InGa$_{5}$TeSe$_{5}$ in Cm, No. 8, two-dimensional structure, 2-layer-thick film; PET-OMat-S+D3(BJ) (machine-learned potential); cleavage energy E$_{cl}$: 0.3 J/m^2
NiS2 in P21/c, sheet, 1 layer; rVV10; cleavage energy E$_{cl}$: 0.5 J/m^2
GdSI in Pmmn, No. 59, two-dimensional structure, 2-layer-thick film; PET-OMat-S+D3(BJ) (machine-learned potential); cleavage energy E$_{cl}$: 0.2 J/m^2
GeSiS$_{3}$ in P2$_{1}$/c, No. 14, two-dimensional structure, 1-layer slab; r2SCAN+rVV10; cleavage energy E$_{cl}$: 0.3 J/m^2